DFT results

K2BiNbO6 in P4/mmm was studied in SevenNet-0 (machine-learned potential), where its G_VRH equals 78.56 GPa, its Hill-averaged Young's modulus equals 189.9 GPa, its elastic tensor component C11 equals 260.3 GPa, its elastic tensor component C12 equals 36.42 GPa, its elastic tensor component C13 equals 33.82 GPa and its elastic tensor component C33 equals 250.1 GPa. BiSbS₃ in P2₁/m was studied in PET-OMAD-S+D3(BJ) (machine-learned potential), where its G_VRH equals 22.20 GPa, its Hill-averaged Young's modulus equals 56.69 GPa and its Poisson's ratio νH in the Hill approximation equals 0.277.